Q: What does GGA-PBEsol give for tetragonal P42/nmc Hf₀.₅Zr₀.₅O₂ with La substituting 6.25% of the cation sites and charge-compensating vacancies on 1.56% of the O sites (clamped to the polar phase's (111) plane at +1% biaxial strain, in its own lowest orientation, one quasi-random Hf15Zr15La2O63 cell) (remark: not checked against measurements; the tetragonal cell is distorted, and is tetragonal only on average)?
A: The mean optical permittivity is 5.27.

Task: estimate the HSE result for Hf₀.₅Zr₀.₅O₂:Sb (6.25 cat%) in the monoclinic P21/c phase with compensating V_O on 1.56% of sites (stress-free, one quasi-random Hf15Zr15Sb2O63 cell) (remark: not checked against measurements).
Answer: mean optical permittivity 4.48

Q: What does GGA-PBEsol give for P42/nmc Hf₀.₅Zr₀.₅O₂ containing 3.12% uncompensated V_O per O site (clamped to the polar phase's (111) plane at +2% biaxial strain, in its own lowest orientation, one quasi-random Hf16Zr16O62 cell) (remark: not checked against measurements; the tetragonal cell is distorted, and is tetragonal only on average; the atoms moved further after the cell was relaxed, which leaves some stress)?
A: The mean optical permittivity is 5.82.

Task: estimate the GGA-PBEsol result for tetragonal P42/nmc HfO₂ with Fe substituting 6.25% of the cation sites and charge-compensating vacancies on 1.56% of the O sites (stress-free, one quasi-random Hf30Fe2O63 cell) (remark: not checked against measurements; the tetragonal cell is distorted, and is tetragonal only on average).
Answer: mean optical permittivity 5.26

Task: estimate the HSE result for tetragonal P42/nmc Hf₀.₅Zr₀.₅O₂ with Co substituting 3.12% of the cation sites and charge-compensating vacancies on 1.56% of the O sites (stress-free, one quasi-random Zr16Hf15CoO63 cell) (remark: not checked against measurements; the cell is held, and may deform if free).
Answer: mean optical permittivity 4.56

Task: estimate the GGA-PBEsol result for tetragonal P42/nmc HfO₂ with La substituting 12.5% of the cation sites and charge-compensating vacancies on 3.12% of the O sites (clamped to the polar phase's (111) plane at +2% biaxial strain, in its own lowest orientation, one quasi-random Hf28La4O62 cell) (remark: not checked against measurements; the tetragonal cell is distorted, and is tetragonal only on average).
Answer: mean optical permittivity 5.04

Task: estimate the GGA-PBEsol result for polar orthorhombic (space group No. 29) Hf₀.₅Zr₀.₅O₂ co-substituted with La (6.25% of cation sites) and Sc (6.25% of cation sites) plus compensating O-site vacancies (3.12% of O sites) (stress-free, one quasi-random Hf14Zr14La2Sc2O62 cell) (remark: not checked against measurements; the polar phase is strongly distorted).
Answer: mean optical permittivity 5.23

Task: estimate the HSE result for tetragonal P42/nmc HfO₂ with Fe substituting 18.8% of the cation sites and charge-compensating vacancies on 4.69% of the O sites (stress-free, one quasi-random Hf26Fe6O61 cell) (remark: not checked against measurements; the tetragonal cell is distorted, and is tetragonal only on average).
Answer: mean optical permittivity 4.52

Task: estimate the DFT-LDA result for polar orthorhombic (Pca21) ZrO₂ with Al on 12.5% of the cation sites and Ta on 12.5% of the cation sites (stress-free, one quasi-random Zr24Al4Ta4O64 cell) (remark: not checked against measurements).
Answer: mean optical permittivity 5.39

Q: What does r²SCAN give for polar orthorhombic (space group No. 29) HfO₂ co-substituted with Y (6.25% of cation sites) and Gd (6.25% of cation sites) plus compensating O-site vacancies (3.12% of O sites) (stress-free, one quasi-random Hf28Y2Gd2O62 cell) (remark: not checked against measurements)?
A: The mean optical permittivity is 4.58.

Q: What does r²SCAN+rVV10 give for Hf₀.₅Zr₀.₅O₂, tetragonal, S.G. P42/nmc, cation sites 12.5% In and 12.5% Nb (stress-free, one quasi-random Hf12Zr12In4Nb4O64 cell) (remark: not checked against measurements; the cell is held, and may deform if free)?
A: The mean optical permittivity is 5.01.

Task: estimate the DFT-LDA result for m-Hf₀.₅Zr₀.₅O₂ (space group P21/c) with substitutional Al at 12.5% and Si at 6.25% of cation sites plus charge-compensating vacancies at 3.12% of O sites (stress-free, one quasi-random Hf13Zr13Al4Si2O62 cell) (remark: not checked against measurements).
Answer: mean optical permittivity 4.75

Q: What does r²SCAN+rVV10 give for polar o-HfO₂ with 6.25% of the cations replaced by C (stress-free, one quasi-random Hf30C2O64 cell) (remark: not checked against measurements)?
A: The mean optical permittivity is 4.59.

Task: estimate the DFT-LDA result for polar orthorhombic (Pca21) ZrO2 with Ce on 6.25% of the cation sites (stress-free, one quasi-random Zr30Ce2O64 cell) (remark: not checked against measurements).
Answer: mean optical permittivity 5.65

Q: What does r²SCAN+rVV10 give for ZrO₂, tetragonal, S.G. P42/nmc, cation sites 6.25% Gd and 6.25% Ta (stress-free, one quasi-random Zr28Gd2Ta2O64 cell) (remark: not checked against measurements)?
A: The mean optical permittivity is 5.08.

Q: What does r²SCAN give for polar orthorhombic (Pca21) HfO2 with Ca on 3.12% of the cation sites and Nb on 6.25% of the cation sites (stress-free, one quasi-random Hf29Nb2CaO64 cell) (remark: not checked against measurements)?
A: The mean optical permittivity is 4.80.

Task: estimate the r²SCAN result for monoclinic (P21/c) Hf0.5Zr0.5O2 with Y on 12.5% of the cation sites, Ti on 6.25% of the cation sites and compensating vacancies on 3.12% of the O sites (stress-free, one quasi-random Hf13Zr13Y4Ti2O62 cell) (remark: not checked against measurements).
Answer: mean optical permittivity 4.62

Q: What does HSE give for monoclinic (P21/c) HfO2 with Al on 12.5% of the cation sites and Nb on 12.5% of the cation sites (stress-free, one quasi-random Hf24Al4Nb4O64 cell) (remark: not checked against measurements)?
A: The mean optical permittivity is 4.34.

Task: estimate the GGA-PBEsol result for monoclinic (P21/c) HfO2 with Sr on 6.25% of the cation sites and compensating vacancies on 3.12% of the O sites, with the dopants filling adjacent cation planes in turn, normal to the polar phase's c axis (stress-free, Hf30Sr2O62 cell) (remark: not checked against measurements).
Answer: mean optical permittivity 4.83

Q: What does r²SCAN give for tetragonal P42/nmc ZrO₂ with Sc substituting 6.25% of the cation sites and charge-compensating vacancies on 1.56% of the O sites (clamped to the polar phase's (001) plane at -2% biaxial strain, in its own lowest orientation, one quasi-random Zr30Sc2O63 cell) (remark: not checked against measurements)?
A: The mean optical permittivity is 5.06.

Task: estimate the r²SCAN result for tetragonal P42/nmc HfO₂ (clamped to the polar phase's (011) plane at -3% biaxial strain, in its own lowest orientation) (remark: not checked against measurements; the tetragonal cell is distorted, and is tetragonal only on average).
Answer: mean optical permittivity 4.50

Task: estimate the DFT-LDA result for tetragonal (P42/nmc) HfO2 with Sr on 9.38% of the cation sites and compensating vacancies on 4.69% of the O sites (stress-free, one quasi-random Hf29Sr3O61 cell) (remark: not checked against measurements; the tetragonal cell is distorted, and is tetragonal only on average).
Answer: mean optical permittivity 4.98

Task: estimate the DFT-LDA result for tetragonal P42/nmc HfO₂ with Ba substituting 6.25% of the cation sites and charge-compensating vacancies on 3.12% of the O sites (clamped to the polar phase's (001) plane at 0% biaxial strain, in its own lowest orientation, one quasi-random Hf30Ba2O62 cell) (remark: not checked against measurements; the tetragonal cell is distorted, and is tetragonal only on average).
Answer: mean optical permittivity 5.08

Q: What does r²SCAN+rVV10 give for HfO₂:Mg (3.12 cat%) in the monoclinic P21/c phase with compensating V_O on 1.56% of sites (stress-free, one quasi-random Hf31MgO63 cell) (remark: not checked against measurements)?
A: The mean optical permittivity is 4.51.

Task: estimate the HSE result for HfO₂:Cd (Pca2₁, 9.38% cation-site substitution, 4.69% of O sites vacant for charge balance) (stress-free, one quasi-random Hf29Cd3O61 cell) (remark: not checked against measurements).
Answer: mean optical permittivity 4.34

Q: What does DFT-LDA give for Si-doped tetragonal HfO₂ (P42/nmc) with 6.25% of the cation sites substituted (clamped to the polar phase's (001) plane at +1% biaxial strain, in its own lowest orientation, one quasi-random Hf30Si2O64 cell) (remark: not checked against measurements; the tetragonal cell is distorted, and is tetragonal only on average)?
A: The mean optical permittivity is 4.99.

Q: What does r²SCAN+rVV10 give for Hf₀.₅Zr₀.₅O₂, tetragonal, S.G. P42/nmc, cation sites 6.25% Lu and 6.25% Ta (stress-free, one quasi-random Hf14Zr14Lu2Ta2O64 cell) (remark: not checked against measurements)?
A: The mean optical permittivity is 4.93.

Task: estimate the r²SCAN+rVV10 result for polar orthorhombic (Pca21) ZrO2 with Y on 12.5% of the cation sites and Nb on 12.5% of the cation sites (stress-free, one quasi-random Zr24Y4Nb4O64 cell) (remark: not checked against measurements).
Answer: mean optical permittivity 5.12

Task: estimate the GGA-PBEsol result for tetragonal (P42/nmc) Hf0.5Zr0.5O2 with Gd on 12.5% of the cation sites and compensating vacancies on 3.12% of the O sites (stress-free, one quasi-random Hf14Zr14Gd4O62 cell) (remark: not checked against measurements; the tetragonal cell is distorted, and is tetragonal only on average; nearer to cubic than to tetragonal).
Answer: mean optical permittivity 5.25

Task: estimate the r²SCAN result for m-ZrO₂ (space group P21/c) with substitutional Al at 3.12% and Gd at 3.12% of cation sites plus charge-compensating vacancies at 1.56% of O sites (stress-free, one quasi-random Zr30AlGdO63 cell) (remark: not checked against measurements).
Answer: mean optical permittivity 4.78

Q: What does r²SCAN give for Hf₀.₅Zr₀.₅O₂:Yb (Pca2₁, 6.25% cation-site substitution, 1.56% of O sites vacant for charge balance) (stress-free, one quasi-random Hf15Zr15Yb2O63 cell) (remark: not checked against measurements)?
A: The mean optical permittivity is 4.80.

Task: estimate the r²SCAN+rVV10 result for tetragonal (P42/nmc) HfO2 with Sc on 12.5% of the cation sites and compensating vacancies on 3.12% of the O sites (clamped to the polar phase's (001) plane at -2% biaxial strain, in its own lowest orientation, one quasi-random Hf28Sc4O62 cell) (remark: not checked against measurements; the tetragonal cell is distorted, and is tetragonal only on average).
Answer: mean optical permittivity 4.70